Compound & System & Method & Mean Born effective charge of Al (perpendicular to c) [e] & Mean Born effective charge of Al (along c) [e] & Mean Born effective charge of Hf (perpendicular to c) [e] & Mean Born effective charge of Hf (along c) [e] & Mean Born effective charge of N (perpendicular to c) [e] & Mean Born effective charge of N (along c) [e] \\
\hline
wurtzite AlN with hafnium substituted on 6.25% of cation sites and a compensating cation-vacancy concentration of 2.08% of cation sites & relaxed lattice parameters and positions (zero stress), one Al44Hf3N48 SQS, no configurational averaging & r2SCAN+rVV10 & 2.56 & 2.71 & 3.49 & 4.00 & -2.56 & -2.73 \\